ωB97M-V//r²SCAN+rVV10 predicts that GaEt3 adsorbed on dried amorphous SiO2, with strained, exposed Si and 1.4 free OH per nm² (coverage 0.69 per nm², reacted: split into GaC4H10 (on O) and C2H5 (on Si), 1 Ga-C bond opened) (remark: the same calculation in r2SCAN+rVV10 missed its lab check; one small patch, and a learned potential made the glass; the surface is metastable, as it has a lower form; other products may be lower) has a reactive adsorption energy from the gas (negative if exothermic) of -3.42 eV.
RPBE-D3//r²SCAN+rVV10 gives SiF2 adsorption on OH- and H-covered Si(100)-2×1, one OH and one H per dimer, all OH on the same side of the row (coverage 0.85 per nm², reacted: SiOHF2 (with OH from the surface, on Si)) (remark: not checked against measurements; other products may be lower) a reactive adsorption energy from the gas (negative if exothermic) of -2.21 eV.
r²SCAN+rVV10 gives MeOH adsorbed on bare monoclinic HfO2(001) (coverage 0.95 per nm², reacted: split into CH3O (on Hf) and H (on O), 1 O-H bond opened) (remark: the surface is metastable, as it has a lower form; other products may be lower) a reactive adsorption energy from the gas (negative if exothermic) of -2.82 eV.
r²SCAN+rVV10 predicts that Hf(MeCp)2Me(OMe) adsorbed on Ru(0001), with a quarter layer of O in hcp hollows (2×2) (coverage 0.57 per nm², reacted: split into HfC13H17O (on O) and CH3 (on Ru), 1 Hf-C bond opened) (remark: not checked against measurements; other products may be lower) has a reactive adsorption energy from the gas (negative if exothermic) of -2.83 eV.